{"compound": "Si(100)-(2×1), with one H on each dimer atom", "system": "etch step (*Si)2(*SiH)Si(OH) + H2O2(g) → (*Si)(*SiH)Si(OH)2 + *Si(OH) (H2O2 breaking the Si-Si back bond), 1.18 nm² cell", "method": "RPBE//r²SCAN+rVV10", "remark": "not checked against measurements", "reactant adsorption energy (negative if bound) [eV]": -0.03, "reaction energy ΔEr (product relative to isolated reactants) [eV]": -3.28}
{"compound": "fluorinated monoclinic HfO2(-111) surface at a F coverage of 18.3 nm⁻²", "system": "ligand transfer F* + CCl4 → Cl* + CFCl3, which hands Cl to a top Hf atom (originally bonded to 5 F and 3 O), 1.31 nm^2 surface supercell", "method": "rev-vdW-DF2//r²SCAN+rVV10", "remark": "not checked against measurements; the starting site has a lower form; the surface is metastable, as it has a lower form", "adsorption energy before reaction (negative if bound) [eV]": -0.35, "energy of the adsorbed product state with respect to the separated reactants [eV]": 0.66, "reaction energy from the separated reactants to the separated products, in the surface's lowest form found [eV]": 0.25}
{"compound": "H-precovered GaN(0001), reaction site excepted", "system": "reaction B(C2H5)3(g) + NH2* → NH(B(C2H5)2)* + C2H6(g) (exchange with a surface group; the two bonds swap partners) at a surface Ga atom, H coverage of 3/4 monolayer, adjacent Ga-H group, surface supercell of 1.05 nm²", "method": "RPBE//r²SCAN+rVV10", "remark": "not checked against measurements; the surface rearranged as it relaxed", "adsorption energy before reaction (negative if bound) [eV]": 0.32, "energy change on going from the separated reactants to the separated products [eV]": -0.38, "pre-desorption reaction energy, from separated reactants to adsorbed products [eV]": -0.04, "desorption energy E_des (gaseous product) [eV]": -0.34}
{"compound": "clean (111) surface of Au", "system": "reaction TiCl4 → TiCl3* + Cl* (dissociative adsorption), periodic surface cell, 1.16 nm²", "method": "RPBE//r²SCAN+rVV10", "remark": "not checked against measurements", "adsorption energy before reaction (negative if bound) [eV]": 0.45, "ΔE_rxn from the separated reactants to the product [eV]": 1.58}
{"compound": "F-covered amorphous SiO2 (4.1 F atoms/nm²)", "system": "etch step (*O)SiF3 + CF3(g) → *OCF3 + SiF3(g) (CF3• breaking the last Si-O back bond, from the O side; once the site has reacted with 1 HF), starting geometry around one Si atom: Si-F bonds of 1.56, 1.56 and 1.57 Å, Si-O bond of 1.60 Å, in a cell of 1.45 nm²", "method": "ωB97M-V//r²SCAN+rVV10 with a CCSD(T) cluster correction", "remark": "not checked against measurements; one patch of a glass that a learned potential made; one site of one small amorphous model; the surface is metastable, as it has a lower form", "adsorption energy before reaction (negative if bound) [eV]": -0.17, "energy change of reaction, separated reactants to products after desorption [eV]": 1.53, "energy of the adsorbed product state with respect to the separated reactants [eV]": 1.79}
{"compound": "bare (111) facet of bixbyite-structured Y2O3", "system": "ligand transfer O* + BF3 → O-BF2* + F*, which hands F to a top Y atom (originally bonded to 5 O), 1.94 nm^2 surface supercell", "method": "r²SCAN+rVV10", "remark": "not checked against measurements", "adsorption energy before reaction (negative if bound) [eV]": -2.94}
{"compound": "Si0.5Ge0.5(100)-(2×1), with one F on each dimer atom", "system": "etch step (*Ge)2(*SiF)GeF + HF(g) → (*Ge)2GeF2 + *SiHF (HF breaking the Ge-Si dimer bond), 1.22 nm² cell", "method": "r²SCAN+rVV10", "remark": "not checked against measurements; one random arrangement of the alloy", "adsorption energy before reaction (negative if bound) [eV]": -0.58}
{"compound": "clean GaP(001)-2×4 mixed-dimer model", "system": "reaction Zn(C2H5)2(g) → ZnC2H5* + C2H5* (dissociative adsorption; ZnC2H5 goes to the P atom and C2H5 to the Ga atom) at the two atoms of one dimer (bare Ga and bare P), slab area 2.36 nm² per cell", "method": "RPBE//r²SCAN+rVV10", "remark": "not checked against measurements", "reactant adsorption energy (negative if bound) [eV]": 0.29, "ΔE_rxn (separated reactants → product) [eV]": -0.83}
{"compound": "MgF2(110)", "system": "ligand transfer F* + SOCl2 → Cl* + SOFCl, which hands Cl to a top Mg atom (originally bonded to 5 F), 1.58 nm² cell", "method": "ωB97M-V//r²SCAN+rVV10", "remark": "not checked against measurements", "adsorption energy before reaction (negative if bound) [eV]": -1.15, "energy of the adsorbed product state with respect to the separated reactants [eV]": -0.14, "reaction energy from the separated reactants to the separated products, in the surface's lowest form found [eV]": 0.66}
{"compound": "chlorinated α-Al2O3(0001), with 5.1 terminal Cl and 5.1 bridging OH per nm²", "system": "reaction O-H* + Hf(NEtMe)4 → O-Hf(NEtMe)3* + HNEtMe (first ligand exchange), periodic surface cell, 1.37 nm²", "method": "r²SCAN+rVV10", "remark": "not checked against measurements", "adsorption energy before reaction (negative if bound) [eV]": -0.58, "energy change from the separated reactants to the separated products, at the energetically preferred site found [eV]": -1.17}
{"compound": "clean Ge(001)-2x1", "system": "reaction SbH3(g) → SbH2* + H* (dissociative adsorption) at the two atoms of one dimer (bare Ge and bare Ge), periodic surface cell, 2.56 nm²", "method": "RPBE//r²SCAN+rVV10", "remark": "not checked against measurements", "adsorption energy before reaction (negative if bound) [eV]": -0.19, "ΔE_rxn from the separated reactants to the product [eV]": -1.16}
{"compound": "clean (110) facet of InAs", "system": "etch step PF3(g) → F (on 1 In) + PF2 (on 1 As) (PF3 breaking its P-F bond), supercell cross-section 1.57 nm²", "method": "HSE06-D3(BJ)//r²SCAN+rVV10", "remark": "not checked against measurements", "reactant adsorption energy (negative if bound) [eV]": -0.48, "reaction energy ΔEr (product relative to isolated reactants) [eV]": 0.08}
{"compound": "β-ZrF4(100) plus one ZrF4 formula unit", "system": "ligand transfer F* + SiCl4 → Cl* + SiFCl3, which hands Cl to the added Zr atom (originally bonded to 6 F; already with 1 Cl in place of as many F), 1.54 nm^2 surface supercell", "method": "rev-vdW-DF2//r²SCAN+rVV10", "remark": "not checked against measurements", "adsorption energy before reaction (negative if bound) [eV]": -0.38, "energy change of reaction, separated reactants to products after desorption [eV]": 0.02, "energy of the adsorbed product state with respect to the separated reactants [eV]": -0.42, "desorption energy of the product molecule [eV]": 0.44, "reaction energy from the separated reactants to the separated products, in the surface's lowest form found [eV]": -0.18}
{"compound": "GaF3(01-12) at its fivefold site", "system": "ligand transfer F* + B(CH3)3 → CH3* + BF(CH3)2, which hands CH3 to a top Ga atom (originally bonded to 5 F), 2.01 nm² cell", "method": "r²SCAN+rVV10", "remark": "not checked against measurements", "adsorption energy before reaction (negative if bound) [eV]": -0.82, "energy change of reaction, separated reactants to products after desorption [eV]": -0.03, "energy of the adsorbed product state with respect to the separated reactants [eV]": -1.18, "desorption energy of the product molecule [eV]": 1.16}
{"compound": "hydroxylated ZrO2(-111) (monoclinic) bearing 2.3 terminal OH/nm², 2.3 bridging OH/nm² and 2.3 H2O/nm²", "system": "etch step HF(g) → F (on 1 Zr) + H (on 1 O) (HF splitting its H-F bond, starting over Zr and O), supercell cross-section 1.33 nm²", "method": "r²SCAN+rVV10", "remark": "not checked against measurements", "reactant adsorption energy (negative if bound) [eV]": -0.82, "reaction energy ΔEr (product relative to isolated reactants) [eV]": -1.63, "E_product,min − E_reactants for the same dissociation, product bonding not necessarily as written [eV]": -1.70}
{"compound": "β-Si3N4(10-10) with 4.5 NH2 and 4.5 NH per nm²", "system": "etch step (*N)3Si(NH2) + HCl(g) → (*N)2SiCl(NH2) + *NH (HCl breaking the Si-N back bond), 1.32 nm² cell", "method": "RPBE//r²SCAN+rVV10", "remark": "not checked against measurements; a proton is already shared or passed in the adsorbed state", "reactant adsorption energy (negative if bound) [eV]": -0.97}
{"compound": "CaF2(111) slab", "system": "ligand transfer F* + TiCl4 → Cl* + TiFCl3, which hands Cl to a top Ca atom (originally bonded to 7 F), 1.52 nm^2 surface supercell", "method": "HSE06-D3(BJ)//r²SCAN+rVV10", "remark": "not checked against measurements", "adsorption energy before reaction (negative if bound) [eV]": -1.30, "energy change of reaction, separated reactants to products after desorption [eV]": -0.47, "energy of the adsorbed product state with respect to the separated reactants [eV]": -1.70, "desorption energy of the product molecule [eV]": 1.23}
{"compound": "bare InP(110)", "system": "etch step CH2F2(g) → CH2F (on 1 P) + F (on 1 In) (CH2F2 breaking its C-F bond), 1.47 nm² cell", "method": "HSE06-D3(BJ)//r²SCAN+rVV10", "remark": "not checked against measurements", "adsorption energy before reaction (negative if bound) [eV]": -0.36, "ΔE from the separated reactants to the product [eV]": -1.02}
{"compound": "clean Ge(001)-2x1", "system": "reaction AsH2C(CH3)3(g) → AsHC(CH3)3* + H* (dissociative adsorption; AsHC(CH3)3 goes to the Ge atom and H to the Sn atom) at the two atoms of one dimer (bare Ge and bare Sn), periodic surface cell, 2.56 nm²", "method": "RPBE//r²SCAN+rVV10", "remark": "not checked against measurements", "adsorption energy before reaction (negative if bound) [eV]": -0.29, "ΔE_rxn from the separated reactants to the product [eV]": -0.23}
{"compound": "hydroxylated (0001) surface of hexagonal La2O3 with 10.0 OH groups per nm²", "system": "reaction O-AlEt2* + H2O → O-AlEt(OH)* + C2H6 (co-reactant's ligand exchange; following O-H* + AlEt3 → O-AlEt2* + C2H6; the grafted Al is bonded to one O and one OH of the surface), periodic surface cell, 1.20 nm²", "method": "rev-vdW-DF2//r²SCAN+rVV10", "remark": "not checked against measurements", "adsorption energy before reaction (negative if bound) [eV]": -0.70, "energy change on going from the separated reactants to the separated products [eV]": -1.32, "energy change from the separated reactants to the separated products, at the energetically preferred site found [eV]": -1.93, "pre-desorption reaction energy, from separated reactants to adsorbed products [eV]": -1.60, "desorption energy E_des (gaseous product) [eV]": 0.29}
{"compound": "clean AlN(000-1) with a 2×2 Al-adatom reconstruction", "system": "reaction B(C2H5)3(g) → B(C2H5)2* + C2H5* (dissociative adsorption; B(C2H5)2 goes to the N rest atom and C2H5 to the Al adatom) at an adatom and the nearest rest atom (bare Al and bare N), periodic surface cell, 1.00 nm²", "method": "HSE06-D3(BJ)//r²SCAN+rVV10", "remark": "not checked against measurements", "adsorption energy before reaction (negative if bound) [eV]": -1.98, "ΔE_rxn from the separated reactants to the product [eV]": -3.54}
{"compound": "α-AlF3(01-12) with one added AlF3 unit", "system": "ligand transfer F* + HI → I* + HF, which hands I to the added Al atom (originally bonded to 5 F), 1.92 nm² cell", "method": "rev-vdW-DF2//r²SCAN+rVV10", "remark": "not checked against measurements", "adsorption energy before reaction (negative if bound) [eV]": -0.70, "energy change of reaction, separated reactants to products after desorption [eV]": 0.50, "energy of the adsorbed product state with respect to the separated reactants [eV]": 0.05, "desorption energy of the product molecule [eV]": 0.45}
{"compound": "otherwise clean GaAs(111)A with the 2×2 reconstruction", "system": "reaction H2(g) + Cl* → H* + HCl(g) (exchange with a surface group; the molecule's H atom bonds to the surface group's Cl atom, and the rest of the molecule stays on the surface) at a surface Ga atom, neighbouring As site occupied by H, cell area 1.66 nm²", "method": "r²SCAN+rVV10", "remark": "not checked against measurements", "adsorption energy before reaction (negative if bound) [eV]": -0.08, "energy change on going from the separated reactants to the separated products [eV]": 1.21, "pre-desorption reaction energy, from separated reactants to adsorbed products [eV]": 0.83, "desorption energy E_des (gaseous product) [eV]": 0.37}
{"compound": "clean GaSb(110)", "system": "reaction Ga(CH3)3(g) → Ga(CH3)2* + CH3* (dissociative adsorption; Ga(CH3)2 goes to the Sb atom and CH3 to the Ga atom) at two bonded surface atoms (bare Ga and bare Sb), 1.58 nm² cell", "method": "ωB97M-V//r²SCAN+rVV10", "remark": "not checked against measurements", "adsorption energy before reaction (negative if bound) [eV]": -0.85, "ΔE_rxn from the separated reactants to the product [eV]": -1.34}